Computed values

GFN1-xTB (tight binding) gives In5GaP5As in #156 (-2% biaxial strain in the (11-20) plane) an average volume per atom of 25.4 Å3/atom.
PBEsol+DMFT gives zincblende CuO (+1.2% uniaxial strain along [110]) a largest lasting magnetic moment of any d shell in the paramagnetic regime of 0.935 μB and a largest instantaneous d-electron local moment of 0.972 μB.